Computed values

| formula | space group | system | lab value | method | result |
|---|---|---|---|---|---|
| tetragonal HfZrN2 | P4/mmm | neutral Va_{N} center (next to 4 Hf and 2 Zr), under +1% of biaxial strain in the (001) plane, 32-atom cell | - | GGA-PBEsol | density of states within about 0.4 eV of the Fermi level 0.338 states/eV per atom |
| CoS2 | Pa-3 | - | ordered moment 0.882 μB (pyrite type, single crystal, for Co, 20 K, unpolarised neutron diffraction) | RPBE | density of states within about 0.4 eV of the Fermi level 0.501 states/eV per atom; spin polarisation near the Fermi level 40.63 %; largest spin moment on one atom 0.793 μB |